Simulation summary

## ZrPtSb in Pnma, No. 62
r²SCAN results
mean imaginary part of the interband dielectric function from 800 to 2500 nm: 25

## Ni2PdPtSn2 in P4mm
r²SCAN results
total DOS at the Fermi energy calculated with SOC: 0.32 per eV per atom

## SrMgAgGa2 in Imm2, No. 44
r²SCAN results
reflectivity (450 nm): 56 %
reflectivity (550 nm): 60 %
reflectivity (633 nm): 49 %
reflectivity (650 nm): 49 %

## Ba2Pd4Ga3Si in P-4m2, No. 115
r²SCAN results
ε′(633 nm): -11
imaginary part of the dielectric function at 633 nm: 12